zinc orthotellurate (space group C2/c)
functional: DFT-r2SCAN
magnetic moment: 0.00 μB/atom